Computed values

Calculations on Mo7Cu [#139] with r2SCAN yield a volume of 15.3 Å³/atom.
Calculations on TaMoCo [#107] with r2SCAN (remark: doubtful) yield a volume of 15.1 Å³/atom.
With HSE06, we obtain for SbAlO3 [#160] a computed smallest direct gap of 4.309 eV.
With HLE17, we obtain for Ba3Fe2SnO9 [P-3m1] a net magnetic moment of 0.55 μB/atom.
Calculations on PbMg2Cl6 [#162] with r2SCAN yield a mean electron effective mass of 0.89 m_e.
With PBEsol, we obtain for Ni3O4 [Cmmm] (+3% biaxial strain in the (001) plane, other dimensions held) a computed band gap of 0.00 eV.
Calculations on Fe6Al5Ge [Cmmm] with SOGGA yield a net magnetic moment of 0.26 μB/atom.
Calculations on Mo2V2C3 [R3m] with PET-OMAD-S (machine-learned potential) (remark: without LO-TO splitting) yield a highest zone-center phonon frequency of 698 cm-1.
Calculations on Sc3Ga3WO12 [#146] (on the lattice of Sc3In3WO12) with GW (G0W0 from r2SCAN) yield a computed band gap of 4.91 eV.
Calculations on W2Co3Cu [#166] (on the lattice of Nb2Co3Cu) with mBEEF yield a density of states within about 0.2 eV of the Fermi level of 0.884 states/eV per atom, a spin polarisation near the Fermi level of -5.71 % and a largest spin moment on one atom of 1.764 μB.
Calculations on Ba4PbO5 [I4/m] with PBEsol (remark: doubtful) yield a mean electron effective mass of 0.59 m_e.
Calculations on SrCu2O2 [#141] with LDA (remark: doubtful: the result may owe much to the strain of another method's geometry) yield a mean electron effective mass of 1.35 m_e.
With PBEsol, we obtain for LaPd2Al2 [#129] (+1% biaxial strain in the (001) plane) a lowest optical phonon at the zone centre (negative if imaginary) of 48.21 cm⁻¹.
Calculations on Pd3Cu2In2 [#166] (+0.5% biaxial strain in the (0001) plane) with HSE06 yield a volume of 16.2 Å³/atom.
With rVV10, we obtain for C2H4Sb4 [#9] a mean electron effective mass of 0.57 m_e.
Calculations on Mg4CdZnS6 [#10] (at 2 GPa) with TASK yield a hole mass (harmonic mean over directions) of 0.801 m_e.